Computed values

Calculations on MgGa2Te4 (I-4) with DFT-r2SCAN yield a r2SCAN-calculated ε_inf of 7.74.
Calculations on NbNi6Te2 (I4mm) with DFT-r2SCAN yield a total magnetic moment per atom of 0.00 μB per atom.
With DFT-r2SCAN, we obtain for As4Ta5 (#87) an electron-phonon resistivity at room temperature along the direction of highest conductivity of 29.04 micro-ohm cm, a resistivity anisotropy ρ_max/ρ_min of 2.41, an electrical resistivity due to phonon scattering at 77 K, calculated with Ziman's formula and the r2SCAN functional of 7.32 micro-ohm cm, a temperature coefficient of the phonon-limited resistivity at room temperature in r2SCAN of 0.363 % per K, a r2SCAN Drude scattering time τ at room temperature of 15.0 fs and a plasma energy ħω_p (r2SCAN) of 2.62 eV.
With r²SCAN+U, we obtain for cubic cobaltous oxide (#225) a mass density of 6.43 g/cm³ and an E_compound − E_competing phases of -86 meV atom⁻¹. Measurements on it find a density of 6.45 g/cm³ (halite, calculated from molar volume).
Calculations on perovskite KCoF3 (Pm-3m) with r²SCAN+U yield a mass density of 3.83 g/cm³ and an E_compound − E_competing phases of -28 meV atom⁻¹. Experimentally, it has a density of 3.82 g/cm³ (perovskite).
With r²SCAN+rVV10, we obtain for CsInS2 (#15) a mass density of 3.87 g/cm³, an E_compound − E_competing phases of 73 meV atom⁻¹ and a cohesive energy of 3.53 eV/atom.
With DFT-r2SCAN, we obtain for TbTl (Pm-3m) (remark: 4f moments left out) a total magnetic moment per atom of 0.00 μB per atom.
With DFT-r2SCAN, we obtain for CaCd2Ni (#63) a mass density of 6.50 g/cm³, an E_compound − E_competing phases of 59 meV atom⁻¹, a cohesive energy of 2.44 eV/atom and a DOS(EF) of 0.58 per eV per atom.
Calculations on ZrCu2Hg (Fm-3m) with DFT-r2SCAN yield a total magnetic moment per atom of 0.00 μB per atom.
Calculations on GePtS (#29) with DFT-r2SCAN yield a mode-averaged longitudinal polar-optical phonon energy of 30 meV, an optical dielectric constant entering the Fröhlich polaron model of 15.82 and a static dielectric constant used in the polaron calculation of 20.8.
With DFT-HSE06, we obtain for F2MnNa3O4 (#5) a computed minimum direct band gap of 3.37 eV.
Calculations on Ba2GeS (#62) with r²SCAN+rVV10 yield a mass density of 4.86 g/cm³, a cohesive energy of 4.43 eV/atom and a DOS(EF) of 0.081 per eV per atom.